Computed values

- Mo(CH3C(CH2)(CH3)N)((CH3)3CN)(N(CH3)2)2 adsorbed on Si-terminated Mo3Si(110): rev-vdW-DF2 max. Mo-N bond length (adsorbate) 2.50 Å, max. C-N bond length (adsorbate) 1.51 Å
- Mo(N(CH3)2)4 adsorbed on Mo(110) precovered with 14.3 Si per nm², cell cross-section 1.75 nm^2: rev-vdW-DF2 (remark: includes a transfer of charge that depends on the cell, and is probably overstated) max. Mo-N bond length (adsorbate) 1.95 Å, C-N bond length of the adsorbed species 1.46 Å